Within PBEsol+SOC, rhodium ditelluride (RhTe2) (Pnnm, No. 58) (remark: doubtful: the average over energy may be far from the value at the Fermi level itself, and can even change the other way) is found to have a mean density of states in a window of roughly ±0.2 eV centred on E_F of 0.748 states/eV per atom.
Within optB88-vdW, SbBN2 (Cmm2, No. 35) is found to have a mean density of states in a window of roughly ±0.2 eV centred on E_F of 0.383 states/eV per atom and a ⟨v_F⟩ of 4.967 10⁵ m/s.
Ni4GeSi3 (Pm, No. 6) (+1.2% (001) biaxial strain) was studied in GGA-PBEsol, where its mean density of states in a window of roughly ±0.2 eV centred on E_F equals 0.258 states/eV per atom, its energy difference ΔE with respect to the unstrained lattice equals 2.760 meV/atom and its mean in-plane stress σ_∥ (positive = tensile) equals 3.220 GPa.
MoMn5Ir2 (Amm2, No. 38) (under biaxial strain of +1.6% in the (010) plane, other dimensions fixed) was studied in BLYP, where its mean density of states in a window of roughly ±0.2 eV centred on E_F equals 1.177 states/eV per atom.
LiAg2Bi (Fm-3m, No. 225) (using the LiAg2Sb cell parameters) was studied in GGA-PBE (remark: doubtful), where its mean density of states in a window of roughly ±0.2 eV centred on E_F equals 0.158 states/eV per atom.
PdNi3Al4 (P4/mmm, No. 123) was studied in rVV10, where its mean density of states in a window of roughly ±0.2 eV centred on E_F equals 0.400 states/eV per atom.
Within PBEsol+SOC, hexagonal close-packed ruthenium (external pressure of 4 GPa) is found to have a mean density of states in a window of roughly ±0.2 eV centred on E_F of 0.757 states/eV per atom and a ⟨v_F⟩ of 7.084 10⁵ m/s.
TaZrS4 (P2/m, No. 10) was studied in rev-vdW-DF2, where its mean density of states in a window of roughly ±0.2 eV centred on E_F equals 0.352 states/eV per atom.
CuAsS2 (P-4m2, No. 115) (using the CuAsSe2 cell parameters) was studied in GGA-PBEsol, where its mean density of states in a window of roughly ±0.2 eV centred on E_F equals 0.415 states/eV per atom and its ⟨v_F⟩ equals 3.072 10⁵ m/s.
Within GGA-PBE, MoRu (P-6m2, No. 187) (+1.6% (0001) biaxial strain) is found to have a mean density of states in a window of roughly ±0.2 eV centred on E_F of 1.060 states/eV per atom, a ⟨v_F⟩ of 4.440 10⁵ m/s and a mean in-plane stress σ_∥ (positive = tensile) of 7.857 GPa.
LiCaAlP2 (Pmmm, No. 47) was studied in PBEsol+D3, where its mean density of states in a window of roughly ±0.2 eV centred on E_F equals 0.508 states/eV per atom.
Within GGA-PBE, Ni5AuSn2 (Amm2, No. 38) is found to have a mean density of states in a window of roughly ±0.2 eV centred on E_F of 0.598 states/eV per atom.
Within rSCAN, Au4InBi (P-6m2, No. 187) (external pressure of 8 GPa) is found to have a mean density of states in a window of roughly ±0.2 eV centred on E_F of 0.317 states/eV per atom.
Hg3SeTe2 (C222, No. 21) (using the Cd3SeTe2 cell parameters) was studied in r²SCAN, where its mean density of states in a window of roughly ±0.2 eV centred on E_F equals 0.023 states/eV per atom.
Within GGA-PBEsol, Ti4CN3 (C2/m, No. 12) (under uniaxial strain of +0.8% in the [100] direction) is found to have a mean density of states in a window of roughly ±0.2 eV centred on E_F of 0.356 states/eV per atom, an energy difference ΔE with respect to the unstrained lattice of 0.851 meV/atom and a uniaxial stress σ (positive in tension) of 3.714 GPa.
La2BiNiO6 (P4/mmm, No. 123) was studied in LDA+U, where its mean density of states in a window of roughly ±0.2 eV centred on E_F equals 0.096 states/eV per atom and its spin polarization near the Fermi level equals -4.19 %.
Within GGA-PBEsol, IrCu2Al3 (Cmmm, No. 65) (under biaxial strain of +3.6% in the (001) plane, other dimensions fixed) is found to have a mean density of states in a window of roughly ±0.2 eV centred on E_F of 0.299 states/eV per atom, an energy difference ΔE with respect to the unstrained lattice of 32.96 meV/atom and a mean in-plane stress σ_∥ (positive = tensile) of 10.34 GPa.
Within GGA-PBEsol, TaOS (Pmn21) (on the lattice of TaOSe) is found to have a mean density of states in a window of roughly ±0.2 eV centred on E_F of 0.469 states/eV per atom.
CuO (P42/mmc) was studied in PBEsol+D3, where its mean density of states in a window of roughly ±0.2 eV centred on E_F equals 0.552 states/eV per atom and its ⟨v_F⟩ equals 3.038 10⁵ m/s.
Fe3PtNi2 (P4/mmm, No. 123) (using the Fe3PtPd2 cell parameters) was studied in LAK, where its mean density of states in a window of roughly ±0.2 eV centred on E_F equals 0.766 states/eV per atom, its spin polarization near the Fermi level equals -64.86 % and its largest local spin magnetic moment μ_spin equals 3.351 μB.
Within RPBE, La2FeAlO6 (P4/mmm, No. 123) is found to have a mean density of states in a window of roughly ±0.2 eV centred on E_F of 0.257 states/eV per atom and a spin polarization near the Fermi level of -58.02 %.
Within GGA-PBEsol, CsCl-type LaMg is found to have a mean density of states in a window of roughly ±0.2 eV centred on E_F of 0.999 states/eV per atom and a ⟨v_F⟩ of 3.646 10⁵ m/s.
Within LDA, Fe3Mn4Pt (I4/mmm, No. 139) (remark: doubtful: a missing or small moment may come from starting with too little spin, or none) is found to have a mean density of states in a window of roughly ±0.2 eV centred on E_F of 1.497 states/eV per atom.
Within GGA-PBEsol, Mn6ZnSnC2 (P4/mmm, No. 123) is found to have a mean density of states in a window of roughly ±0.2 eV centred on E_F of 0.778 states/eV per atom, a spin polarization near the Fermi level of -36.72 % and a largest local spin magnetic moment μ_spin of 1.667 μB.